DFT results

## zinc-blende Ge0.5Si0.5, Pt substituting for Ge
r²SCAN results
distance from the Pt atom to its nearest neighbour, Si (charge +1): 2.35 Å
displacement of the Pt atom from the lattice site (charge +1): 0.05 Å
distance from the Pt atom to its nearest neighbour, Si (charge 0): 2.31 Å
displacement of the Pt atom from the lattice site (charge 0): 0.18 Å
distance from the Pt atom to its nearest neighbour, Si (charge -1): 2.30 Å
displacement of the Pt atom from the lattice site (charge -1): 0.17 Å

## 4H-carborundum, Pt substituting for C, substitutional site 2a, coordination number 4 with Si ligands, mean bond length at the site 1.89 Å
HSE06 results
distance from the Pt atom to its nearest neighbour, Si (charge +2): 2.25 Å
displacement of the Pt atom from the lattice site (charge +2): 0.28 Å
distance from the Pt atom to its nearest neighbour, Si (charge +1): 2.23 Å
displacement of the Pt atom from the lattice site (charge +1): 0.21 Å
distance from the Pt atom to its nearest neighbour, Si (charge 0): 2.25 Å
displacement of the Pt atom from the lattice site (charge 0): 0.47 Å

## tetragonal ordered Ge0.25Si0.75 [No. 115], Pt substituting for Si, ordered alloy, Wyckoff 1c, site NN: 4 Si, d_avg = 2.36 Å
DD-RSH-CAM results
distance from the Pt atom to its nearest neighbour, Si (charge +1): 2.34 Å
displacement of the Pt atom from the lattice site (charge +1): 0.06 Å
distance from the Pt atom to its nearest neighbour, Si (charge 0): 2.32 Å
displacement of the Pt atom from the lattice site (charge 0): 0.21 Å
distance from the Pt atom to its nearest neighbour, Si (charge -1): 2.31 Å
displacement of the Pt atom from the lattice site (charge -1): 0.17 Å